NbMoReS6 (Cm) by PBE0 -> calculated E_g 1.66 eV
Si8Ge3C3Sn2 (P3m1) by r²SCAN (remark: doubtful: the cell and its end members may not have kept one structure) -> mixing energy relative to Si4Ge3Sn and Si4C3Sn in the P3m1 structure 113.6 meV per atom
1T-HfSe2 (P-3m1) by PBE+D3(BJ) -> elastic constant C44 14.15 GPa
monoclinic GaAlO3(100), 17.3 Å film by GGA-PBE -> ionization potential (IP) 6.73 eV
LiSnSb(100) (Cmc21), 8.5 Å film by GGA-PBEsol -> EA 3.95 eV
ScInN2 (R-3m), neutral nitrogen-site vacancy (next to 6 In), 32-atom cell, from the pure elements by PET-MAD-S 1.6 (machine-learned potential) -> formation enthalpy 1.63 eV
HfNb2CN2(001) (Immm), 4.7 Å film by GGA-PBE (remark: doubtful: it includes the strain energy of another functional's geometry) -> E_surf 2.23 J m⁻²
HfTi2N3 (P-3m1) by GGA-PBEsol -> formation energy per atom -1.94 eV atom⁻¹
Ge4SeS3 (R3m) by rev-vdW-DF2 -> electron effective mass m* 0.48 m₀
AlCo (P-6m2), (11-20) surface, 5.4 Å film by MEAM (force field) -> E_surf 1.97 J m⁻²
BaSnHf2O6 (P4/mmm) by GGA-PBE -> V/N 14.5 Å^3/atom
niobium nitride(110) (I41md), 9.3 Å film by r²SCAN -> ionization potential (IP) 2.96 eV
ReSTe (F-43m) by SevenNet-0+D3(BJ) (machine-learned potential) -> formation energy per atom -0.46 eV atom⁻¹
Ag2As2S3TeSe2 (Cm) by HSE03 -> calculated E_g 0.61 eV
wurtzite zinc selenide(11-20), 7.9 Å film by GGA-PBEsol -> ionization potential (IP) 5.86 eV; vs experimental value: ZnSe (F-43m): ionisation energy = 6.7 eV (approximate)
Li2TaNbO6 (R3), neutral lithium-site vacancy (site 1 of 2), 40-atom cell, from the pure elements by r²SCAN (remark: doubtful: it includes the strain energy of another functional's geometry) -> formation enthalpy 5.97 eV
ThGeTe (I4/mmm), phosphorus incorporated on the tellurium sublattice, 1 in 10 by GGA-PBEsol -> ΔE_sub 0.70 eV
LaYTaNbO8 (C2) by GGA-PBEsol -> density ρ 6.806 g/cc, mean distance to the closest neighbouring atom 1.971 Å, a-axis lattice constant 7.082 Å, lattice parameter b 11.12 Å, cell parameter along the c axis 5.100 Å, interaxial angle β in the conventional cell 130.1 degrees
IrCo2 (P-3m1), under -0.8% of biaxial strain in the (0001) plane by GGA-PBEsol -> electronic density of states near the Fermi level (within about 0.4 eV) 1.075 states/eV per atom, spin polarization P close to the Fermi level -20.16 %, maximum site-projected spin moment 1.641 μB
TiGeO4 (I41/a), neutral titanium on the germanium site, 24-atom cell by GGA-PBEsol -> average outward displacement of the defect's nearest neighbors 0.068 Å, greatest distance moved by any host atom 0.120 Å
wurtzite cadmium selenide by HSE06 -> calculated max. energy gap near E_F 1.789 eV, calculated energy of the lowest unoccupied state relative to the highest occupied state 1.789 eV; vs experimental value: band gap = 1.7 eV (hexagonal)
LaPd2Sb2 (P4/nmm), strontium incorporated on the lanthanum sublattice, 1 in 6 by PET-MAD-S 1.6 (machine-learned potential) -> ΔE_sub 0.56 eV
Ge2CO2 (I-4m2), nanosheet, 1 layer by PBE+D3 -> hole effective mass (harmonic mean over directions) 0.708 m₀
PtNiGe2 (P21/m) by GGA-PBE (remark: doubtful: it includes the strain energy of another functional's geometry) -> formation energy per atom -0.38 eV atom⁻¹
HZO(010) (P21/m), 7.2 Å film by HSE06@PBE -> ionization potential (IP) 7.17 eV
BaSrZn2O2S2(010) (Amm2), 7.7 Å film by r²SCAN -> EA 2.35 eV
nickel disilicide (Fm-3m) by PW91 -> electronic density of states near the Fermi level (within about 0.4 eV) 0.285 states/eV per atom
Pd3Li (Pm-3m) by GGA-PBE -> electronic density of states near the Fermi level (within about 0.2 eV) 0.986 states/eV per atom, average Fermi velocity 3.084 10⁵ m/s
ZrPtSi(001) (Pnma), 11.4 Å film by GGA-PBE -> mean distance to the closest neighbouring atom 2.575 Å, film thickness t from the outermost nuclear positions 10.04 Å, shortest interatomic distance 2.434 Å
GeSi2C2Sn (I-4m2), arsenic incorporated on the tin sublattice, 1 in 5 by AM05 (remark: doubtful: it includes the strain energy of another functional's geometry) -> ΔE_sub 0.73 eV
BaIr2P2(101) (I4/mmm), 7.5 Å film by GGA-PBEsol -> workfunction 3.95 eV
L10 NiFe(110), 10.7 Å film by LDA -> electronic density of states near the Fermi level (within about 0.2 eV) 0.963 states/eV per atom, maximum site-projected spin moment 2.880 μB